First-principles data

We ran RPBE//rev-vdW-DF2 on MoBr dissociation (MoBr* → Mo* + Br*) on Mo₃Si(110), Si terminated, at an Si precoverage of 14.8 per nm² (supercell area of 1.35 nm²) (remark: the surface itself rearranges; the layer has a lower arrangement that the search missed; the layer rearranges into a higher form than its reference, and a lower one may exist) and found that its activation barrier relative to the adsorbed reactant is 0.64 eV and its reverse Ea relative to isolated adsorbed products is 0.01 eV.
When the reaction Rh(acac)(cod)* → Rh(cyclo[CCH2CH2CHCHCH2CH2CH])(acac)* + H* on Rh(211) precovered with 11.2 H per nm² (1.78 nm² cell, acac: acetylacetonate, cod: 1,5-cyclooctadiene) is calculated with optB88-vdW//rev-vdW-DF2 (remark: the same calculation in rev-vdW-DF2 missed its lab check on clean surfaces' barriers), the activation barrier relative to the adsorbed reactant is 0.10 eV and the transition-state energy referenced to the vapor-phase reactant is -1.96 eV.
We ran optB88-vdW//rev-vdW-DF2 on acetylacetonate (acac*) → CH₃C(O)CHC(CH₂)O* + H* over Al-terminated Ni₂Al₃(101̄1) (acac: acetylacetonate) (remark: the same calculation in rev-vdW-DF2 missed its lab check) and found that its activation barrier relative to the adsorbed reactant is 0.79 eV.
When H loss from Co(CH₂CHCH₂)(CO)₃* to give Co(CH₂CHCH)(CO)₃* and H* on the Si-terminated (111) facet of CoSi₂ already carrying 6.1 I adatoms per nm² (supercell area of 1.49 nm²) is calculated with optB88-vdW//rev-vdW-DF2 (remark: the same calculation in rev-vdW-DF2 missed its lab check on clean surfaces' barriers; the barrier may be far too high, as the path may not begin at the reactant's lowest pose; the layer rearranges into a higher form than its reference, and a lower one may exist; the search may have missed a lower arrangement of the layer), the activation barrier relative to the adsorbed reactant is 1.83 eV and the transition-state energy referenced to the vapor-phase reactant is 1.24 eV.
We ran rev-vdW-DF2 on Ru(acac)2(CO)₂* → Ru(acac)(CO)₂* + acac* on Ru(0001) with 15.7 Zn nm⁻² preadsorbed (1.59 nm² cell, acac: acetylacetonate) (remark: this method missed its lab check on clean surfaces' barriers; DFT didn't follow the whole path) and found that its activation barrier relative to the adsorbed reactant is 1.06 eV and its transition-state energy referenced to the vapor-phase reactant is 0.56 eV.
We ran optB88-vdW//rev-vdW-DF2 on the dissociation step *Ir(CH₂CHCH₂)₃ → *Ir(CH₂CHCH₂)₂ + *CH₂CHCH₂ on O/Ir(211) with 7.7 O atoms per nm² already on the surface (supercell area of 1.82 nm²) (remark: the same calculation in rev-vdW-DF2 missed its lab check on clean surfaces' barriers) and found that its activation barrier relative to the adsorbed reactant is 1.06 eV and its transition-state energy referenced to the vapor-phase reactant is -1.32 eV.
When the loss of one F atom from adsorbed RuF₃ to the Al/Ru-terminated RuAl(110) surface, leaving RuF₂* and F* is calculated with RPBE//rev-vdW-DF2 (remark: further bonds break past the saddle), the activation barrier relative to the adsorbed reactant is 0.50 eV.
When the reaction H2* → 2 H* on Mo(110) precovered with 2.3 acac per nm² (1.75 nm² cell, acac: acetylacetonate) is calculated with rev-vdW-DF2 (remark: this method missed its lab check on clean surfaces' barriers; the layer has a lower arrangement that the search missed), the activation barrier relative to the adsorbed reactant is 0.06 eV, the reverse Ea relative to isolated adsorbed products is 1.00 eV and the transition-state energy referenced to the vapor-phase reactant is -0.33 eV.
We ran rev-vdW-DF2 on the reaction Si2Cl6* → 2 SiCl3* on Si-terminated IrSi(011) (axes b < a < c) precovered with 7.6 Si per nm² (supercell area of 1.57 nm²) (remark: this method missed its lab check on clean surfaces' barriers; only an estimate, as no saddle converged) and found that its activation barrier relative to the adsorbed reactant is 0.98 eV and its transition-state energy referenced to the vapor-phase reactant is 0.41 eV.
We ran RPBE//rev-vdW-DF2 on the reaction Al(Me-amd)(CH3)2* → Al(Me-amd)(CH3)* + CH3* on Al/Cu-terminated θ-CuAl2(101) (Me-amd: N,N'-dimethylacetamidinate) (remark: the reactant is unbound in this method, so this means little) and found that its activation barrier relative to the adsorbed reactant is 0.26 eV.
When H loss from Si₂H₆* to give SiH₃SiH₂* and H* on the Si-terminated (111) facet of NiSi₂ already carrying 9.5 Cl adatoms per nm² (supercell area of 1.15 nm²) is calculated with RPBE//rev-vdW-DF2 (remark: the surface itself rearranges; the layer rearranges into a higher form than its reference, and a lower one may exist; the reactant is unbound in this method, so this means little), the activation barrier relative to the adsorbed reactant is 2.58 eV.
We ran RPBE//rev-vdW-DF2 on the AlCl₃* → AlCl₂* + Cl* step on a NiAl(110) slab with Al/Ni termination and 1.2 iPr-dad per nm² already adsorbed (1.64 nm² cell, iPr-dad: 1,4-diisopropyl-1,4-diazabutadiene) and found that its activation barrier relative to the adsorbed reactant is 0.31 eV and its transition-state energy referenced to the vapor-phase reactant is -0.30 eV.
When the elementary step Si₂H₆* → SiH₃SiH₂* + H* on tetragonal MoSi₂(112) (Si termination) with (CH₃)₃CN pre-adsorbed at 2.4 per nm² (supercell area of 1.65 nm²) is calculated with r2SCAN+rVV10//rev-vdW-DF2 (remark: the same calculation in rev-vdW-DF2 missed its lab check on clean surfaces' barriers), the activation barrier relative to the adsorbed reactant is 0.75 eV, the reverse Ea relative to isolated adsorbed products is 1.72 eV and the transition-state energy referenced to the vapor-phase reactant is 0.41 eV.
We ran RPBE//rev-vdW-DF2 on the loss of one Cl atom from adsorbed HfH(NH₂)Cl to the Hf/N-terminated HfN(100) surface, leaving HfH(NH₂)* and Cl* and found that its activation barrier relative to the adsorbed reactant is 0.72 eV.
We ran optB88-vdW//rev-vdW-DF2 on TaCl dissociation (TaCl* → Ta* + Cl*) on Al₃Ta(110), Al terminated, at an Al precoverage of 17.2 per nm² (supercell area of 1.4 nm²) (remark: the same calculation in rev-vdW-DF2 missed its lab check on clean surfaces' barriers; the surface itself rearranges; a lower path, on which other bonds change too, may exist) and found that its activation barrier relative to the adsorbed reactant is 1.46 eV.
When the reaction PF* → F* + P* on Si-terminated Mo5Si3(110) is calculated with r2SCAN+rVV10//rev-vdW-DF2 (remark: the same calculation in rev-vdW-DF2 missed its lab check), the activation barrier relative to the adsorbed reactant is 0.23 eV.
When the decomposition of adsorbed SiHCl₃ to adsorbed SiHCl₂ and adsorbed Cl on silicon-terminated C54 TiSi₂(111) with 13.2 preadsorbed fluorine atoms per square nanometer (supercell area of 1.36 nm²) is calculated with rev-vdW-DF2 (remark: this method missed its lab check on clean surfaces' barriers; the surface itself rearranges; the layer rearranges into a lower form than its reference; counts from the reactant's rearranged layer; the search may have missed a lower arrangement of the layer; may include a further rebuilding of the surface; the layer is metastable; further bonds break past the saddle), the activation barrier relative to the adsorbed reactant is 2.66 eV.
We ran rev-vdW-DF2 on the surface step Al(CH₃)Br* → AlBr* + CH₃* on Al-terminated ZrAl₃(110) with the D0₂₃ structure (remark: this method missed its lab check) and found that its activation barrier relative to the adsorbed reactant is 0.43 eV.
We ran RPBE//rev-vdW-DF2 on CHCHCH(ads) → C₂H₂(ads) + CH(ads) on NiSi(010) (Ni–Si termination, axis order b < a < c) (remark: the barrier may be too low, as DFT didn't follow the whole path) and found that its activation barrier relative to the adsorbed reactant is 0.97 eV.
We ran rev-vdW-DF2 on AlH* + * → Al* + H* on Ni(111), with * a surface site (remark: this method missed its lab check; the saddle is mainly another motion than the bond's breaking) and found that its activation barrier relative to the adsorbed reactant is 0.73 eV.
When Al(CH₃)I(ads) → Al(CH₃)(ads) + I(ads) on the Cu(111) surface is calculated with r2SCAN+rVV10//rev-vdW-DF2 (remark: the same calculation in rev-vdW-DF2 missed its lab check; a bond is so stretched that an adsorbate may be little more than its pieces), the activation barrier relative to the adsorbed reactant is 0.06 eV.
We ran optB88-vdW//rev-vdW-DF2 on the reaction cyclo[C(CH3)N(CH3)SiN(CH3)]* → SiN(C(CH3)(NCH3))(CH3)* on Co(0001) (remark: the same calculation in rev-vdW-DF2 missed its lab check) and found that its activation barrier relative to the adsorbed reactant is 0.35 eV.
We ran r2SCAN+rVV10//rev-vdW-DF2 on the reaction Ta((CH3)3CN)(N(CH3)2)2(NH2)* → Ta((CH3)3CN)(N(CH3)2)2* + NH2* on N-terminated ε-TaN(10-11) (remark: the same calculation in rev-vdW-DF2 missed its lab check; the barrier may be far too high, as the path may not begin at the reactant's lowest pose) and found that its activation barrier relative to the adsorbed reactant is 0.99 eV.
We ran r2SCAN+rVV10//rev-vdW-DF2 on the reaction SiH2Br2* → SiHBr2* + H* on Si-terminated ZrSi2(021) (axes c < a < b) (remark: the same calculation in rev-vdW-DF2 missed its lab check) and found that its activation barrier relative to the adsorbed reactant is 0.15 eV and its transition-state energy referenced to the vapor-phase reactant is -0.37 eV.